Simulation summary

binary-encounter-Bethe (BEB) theory on G0W0 levels//ωB97X-D3(BJ) run on gaseous PH2(SiMe3), name: (trimethylsilyl)phosphine (remark: this method missed its lab check) finished: peak total electron-impact ionisation cross-section = 18.0 Å²